Calculated properties

Compound & Space group & Functional & Result \\
\hline
rhombohedral SrCo$_2$(AsO$_4$)$_2$ & R$\bar{3}$ & r²SCAN+U & minimum arsenic–oxygen bond distance d$_{min}$ 1.66 Å; minimum cobalt–oxygen bond distance d$_{min}$ 2.07 Å; minimum strontium–oxygen bond distance d$_{min}$ 2.90 Å \\
trigonal CsCaTbBr$_6$ (cesium calcium terbium bromide) & P$\bar{3}$1c & r²SCAN+rVV10 & minimum terbium–bromine bond distance d$_{min}$ 2.81 Å; minimum calcium–bromine bond distance d$_{min}$ 2.88 Å; minimum cesium–bromine bond distance d$_{min}$ 3.56 Å \\
monoclinic Fe-Co-Pt compound Fe$_3$CoPt$_6$ & P2$_1$/m & DFT-r2SCAN & minimum cobalt–platinum bond distance d$_{min}$ 2.59 Å; minimum iron–platinum bond distance d$_{min}$ 2.61 Å; NN Pt–Pt separation 2.71 Å \\
YVN2 & P63/mmc & DFT-r2SCAN & minimum vanadium–nitrogen bond distance d$_{min}$ 2.16 Å; minimum yttrium–nitrogen bond distance d$_{min}$ 2.33 Å \\
orthorhombic Sc$_4$GaGeN & Cmcm & DFT-r2SCAN & minimum scandium–nitrogen bond distance d$_{min}$ 2.12 Å; minimum scandium–gallium bond distance d$_{min}$ 2.82 Å; minimum scandium–germanium bond distance d$_{min}$ 2.82 Å \\
orthorhombic Nb$_6$PtC$_4$ (niobium platinum carbide) & Cmcm & DFT-r2SCAN & minimum niobium–carbon bond distance d$_{min}$ 2.11 Å; minimum niobium–platinum bond distance d$_{min}$ 2.65 Å \\
BaGaPaO5 & C2/c & DFT-r2SCAN & minimum gallium–oxygen bond distance d$_{min}$ 1.86 Å; minimum protactinium–oxygen bond distance d$_{min}$ 2.13 Å; minimum barium–oxygen bond distance d$_{min}$ 2.60 Å \\
tetragonal Sc$_2$ZrAgO (scandium zirconium silver oxide) & P4/mmm & DFT-r2SCAN & minimum scandium–oxygen bond distance d$_{min}$ 2.19 Å; minimum zirconium–oxygen bond distance d$_{min}$ 2.22 Å; minimum zirconium–silver bond distance d$_{min}$ 3.10 Å \\